Calculated properties

| crystal | space group | system | theory | result | experimental value |
|---|---|---|---|---|---|
| HfSiS | #62 | - | r²SCAN | crystallographic density D_x 7.29 g/cm³; cohesive energy 5.52 eV atom⁻¹; electronic density of states at the Fermi level N(E_F) 0.12 per eV per atom | - |
| CsAlI4 | I41/a | - | r2SCAN+rVV10 | net magnetic moment μ 0.00 μB per atom | - |
| AuCs2P7 | #1 | - | r2SCAN+rVV10 | calculated E_g^dir 1.81 eV | - |
| NH3I | #166 | - | r2SCAN+D4 | net magnetic moment μ 0.00 μB per atom | - |
| V5OsBeSi | Pmm2 | - | r²SCAN | volume per atom 12.4 Å^3/atom | - |
| Ni2OF3 | #38 | - | HSE06 | volume per atom 11.1 Å^3/atom | - |
| 4H-AlN | #186 | - | HSE06 | calculated E_g^dir 5.57 eV | AlN (4H, P63mc): band gap 5.9 eV (film, 298 K, approximate value, epitaxial layer on 4H-SiC, reflectance spectra) |
| RbFeF4 | P4/mbm | transition: Néel | r2SCAN+U fit to orders | molecular-field Néel point (fit to ordered spin states) 357 K; Curie-Weiss temperature from energy mapping -371 K; spin-wave bandwidth (total-energy mapping method) 37 meV; magnon velocity from energy mapping 14.8 km s⁻¹ | - |